Calculated properties

Within r²SCAN+rVV10, the band of the twist of NH2 bonded to Hf and Si (mixed with the rock of NH2 bonded to Hf and Si; the lower in wavenumber of 2 such; one mode per cell) at the reacting site after the step N-HfCl2(NH2)* + NH3 → N-HfCl(NH2)2* + HCl (earlier: HfCl4 binds at N-H and loses Cl as HCl, then NH3 replaces the grafted group's Cl with NH2, releasing HCl) on β-Si$_{3}$N$_{4}$(0001) (NH$_{2}$: 6.0 nm⁻², NH: 6.0 nm⁻²) (1.5 nm² surface cell) (remark: the product may have lower forms) is found to have a band composition (share of the assigned motion) of 71 %.

The band of the symmetric stretch of H bonded to Ru and Si (mixed with the antisymmetric stretch of H bonded to Ru and Si; 2 modes per cell) at the reacting site after the step SiH3(NiPr2) → SiH3* + NiPr2* on pristine Ru(0001) (1.0 nm² surface cell) was studied in r²SCAN+rVV10 (remark: the product may have lower forms), where its band composition (share of the assigned motion) equals 70 %.

Within r²SCAN+rVV10, the band of the skeletal bend at CH bonded to two C and Hf (mixed with the bend of CH bonded to two C and Hf; skeletal bend at Hf bonded to five C, two N and two Si; the higher in wavenumber of 2 such; one mode per cell) at the reacting site after the step HfCp(NMe2)3 → Hf(C5H5)(NMe2)2* + NMe2* on bare Si(100), with buckled dimers (p(2×2)) (1.2 nm² cell) (remark: the product may have lower forms) is found to have a band composition (share of the assigned motion) of 52 %.

Within r²SCAN+rVV10, the band of the C-C stretch of CH bonded to two C and Ru (mixed with the bend of CH bonded to two C and Ru; the higher in wavenumber of 2 such; one mode per cell) at the reacting site after the step O-H* + Ru(EtCp)(dmpd) → O-Ru(EtCp)* + Hdmpd (dmpd = 2,4-dimethylpentadienyl) on α-cristobalite SiO2(101) with 4.9 single silanols per nm² (1.6 nm² cell) (remark: the product may have lower forms) is found to have a band composition (share of the assigned motion) of 32 %.